Computed values

With GAM, we obtain for rhombohedral AgNi3PdSn [R3m, #160] (remark: doubtful: the cell and its end members may not have kept one structure) an energy of mixing from AgNi4Sn and AgPd4Sn in the F-43m structure of 20.13 meV/atom.
With SCAN, we obtain for a freestanding sheet of triclinic In2SiS2Se [P-1, #2] (1L nanosheet) (remark: doubtful: it includes the strain energy of another functional's geometry) a formation energy of -0.5 eV/atom.